Simulation summary

- BeTe (beryllium telluride) in F-43m, in shear on (111) along [-1-12], other stresses relaxed: GGA-PBEsol Cauchy shear stress τ under 34.1% shear deformation 10.8 GPa, Cauchy shear stress τ under 35% shear deformation 10.4 GPa
- PtAl₂ (platinum dialuminide) in Fm-3m, fluorite-type structure, under a constant hydrostatic pressure of 4 GPa, in shear on (001) along [110], other stresses relaxed, stress and strain counted from the hydrostatic state: GGA-PBEsol (remark: past the first instability in r2SCAN) Cauchy shear stress τ under 10.5% shear deformation 4.59 GPa, Cauchy shear stress τ under 14% shear deformation 5.69 GPa, Cauchy shear stress τ under 17.5% shear deformation 6.28 GPa, Cauchy shear stress τ under 21% shear deformation 6.66 GPa, Cauchy shear stress τ under 24.5% shear deformation 6.97 GPa, Cauchy shear stress τ under 26.9% shear deformation 7.16 GPa
- GaSb (gallium(III) antimonide) in F-43m, in shear on (001) along [100], other stresses relaxed: r²SCAN Cauchy shear stress τ under 21% shear deformation 7.27 GPa, Cauchy shear stress τ under 24.5% shear deformation 7.80 GPa, Cauchy shear stress τ under 28% shear deformation 7.62 GPa, Cauchy shear stress τ under 31.5% shear deformation 6.28 GPa
- CdSe (cadmium(II) selenide) in P6₃mc, wurtzite structure, in shear on (0001) along [1-100], other stresses relaxed: r²SCAN Cauchy shear stress τ under 1.4% shear deformation 0.18 GPa, Cauchy shear stress τ under 3.5% shear deformation 0.45 GPa, Cauchy shear stress τ under 7% shear deformation 0.88 GPa, Cauchy shear stress τ under 10.5% shear deformation 1.28 GPa, Cauchy shear stress τ under 14% shear deformation 1.62 GPa, Cauchy shear stress τ under 17.5% shear deformation 1.90 GPa